Computed values

W(110)-(2×1)-O (0.5 ML, threefold hollow sites), tetrakis(ethylmethylamido)hafnium adsorbed, surface cell area 1.13 nm² by r2SCAN+rVV10 (remark: crowded by its periodic images) → nearest-neighbour distance from the molecule's Hf to surface O 2.25 Å, nearest-neighbour distance from the molecule's N to surface W 2.29 Å, adsorption-induced elongation of the molecule's longest-stretched Hf-N bond 13 %, net molecular charge in the adsorbed state (Bader partitioning) 0.30 e
2H-MoS2 (space group P63/mmc), C on S's site, 2H polytype, at the measured lattice, charge 0, atom: S with 3 Mo at 2.44 Å and 1 C at 2.54 Å, 2.5 Å from the defect by HSE06 ΔSCF on r2SCAN geometries (remark: such values missed their lab check, which had only other elements) → S 2p core-level binding energy shift from the defect-free crystal -0.05 eV